rev-vdW-DF2 run on c-[CCCH2CHCCCHCH2]* → CCHCH2CCCH2CHC* on Ir(211) (remark: this method missed its lab check) finished: activation barrier relative to the adsorbed reactant = 0.94 eV